DFT results

thallium copper hafnium selenide (TlCuHfSe3) (space group Cmcm) / r2SCAN meta-GGA / ΔH_f: -1.0 eV/atom
titanium indium hydride (Ti3InH) (space group P6_3/mmc) / GGA-PBEsol / ΔH_f: -0.3 eV/atom
intermetallic BaAcTl2 (space group Amm2) / r2SCAN meta-GGA / ΔH_f: -0.5 eV/atom
scandium indium chloride (ScInCl6) (space group R3) / r2SCAN+rVV10 / ΔH_f: -2.0 eV/atom
intermetallic YIr4Cd (space group F-43m) / r2SCAN meta-GGA / ΔH_f: -0.4 eV/atom
cesium lithium palladium bromide (CsLiPdBr6) (space group F-43m) / r2SCAN+rVV10 / ΔH_f: -0.9 eV/atom
SrIn6Bi (space group P4/mmm) / r2SCAN meta-GGA / ΔH_f: -0.2 eV/atom
HfBr2F2 (space group I4/mmm) / r2SCAN+D4 / ΔH_f: -2.8 eV/atom
intermetallic LiLaMg2 (space group P4/mmm) / GGA-PBEsol / ΔH_f: 0.0 eV/atom
CuZn4Al (space group P3m1) / r2SCAN meta-GGA / ΔH_f: 0.0 eV/atom
intermetallic MgCoGa (space group P4/nmm) / r2SCAN meta-GGA / ΔH_f: -0.1 eV/atom
intermetallic Zr2Rh (space group Fddd) / r2SCAN meta-GGA / ΔH_f: -0.6 eV/atom
sodium magnesium antimonide (NaMgSb) (space group Pnma) / r2SCAN+rVV10 / ΔH_f: -0.6 eV/atom
CaLa2Si2Te2 (space group R-3m) / r2SCAN meta-GGA / ΔH_f: -1.4 eV/atom
calcium magnesium zirconium nitride (CaMgZr2N4) (space group I-4m2) / r2SCAN meta-GGA / ΔH_f: -1.6 eV/atom
TiH2Se4 (space group P2_1) / r2SCAN+D4 / ΔH_f: -0.5 eV/atom
GeTe3I2 (space group P-3m1) / optB86b-vdW / ΔH_f: -0.1 eV/atom
potassium sodium aluminum telluride (KNaAl2Te4) (space group I-4) / r2SCAN+rVV10 / ΔH_f: -0.8 eV/atom
Cs2SnF6 (space group P-3m1) / r2SCAN meta-GGA / ΔH_f: -3.0 eV/atom
CsSrI3 (cesium strontium iodide) (space group Pnma) / r2SCAN+rVV10 / ΔH_f: -1.9 eV/atom
hafnium aluminum boride (HfAlB4) (space group P6/mmm) / r2SCAN meta-GGA / ΔH_f: -0.5 eV/atom
calcium gallium germanide (Ca2GaGe3) (space group P6_3/mmc) / r2SCAN meta-GGA / ΔH_f: -0.5 eV/atom
Sr2PtTl4In4 (space group P4/mmm) / r2SCAN meta-GGA / ΔH_f: -0.4 eV/atom
CrRuP4 (space group P2/m) / r2SCAN meta-GGA / ΔH_f: -0.5 eV/atom
Ca4C3H4 (space group C2/m) / r2SCAN+rVV10 / ΔH_f: -0.5 eV/atom
lithium magnesium copper silicide (LiMgCuSi2) (space group I-4m2) / r2SCAN meta-GGA / ΔH_f: -0.1 eV/atom
PtBe4Al (space group F-43m) / r2SCAN meta-GGA / ΔH_f: -0.5 eV/atom
CsCuMgS2 (space group I-4m2) / r2SCAN meta-GGA / ΔH_f: -1.2 eV/atom
MgZrO3 (magnesium zirconate) (space group R3c) / r2SCAN meta-GGA / ΔH_f: -3.4 eV/atom
BiSbS2I2 (space group Pmn2_1) / r2SCAN meta-GGA / ΔH_f: -0.4 eV/atom
KIr2Te2 (space group I4/mmm) / r2SCAN+rVV10 / ΔH_f: -0.1 eV/atom
Ti3Te (space group Pm-3m) / GGA-PBEsol / ΔH_f: -0.3 eV/atom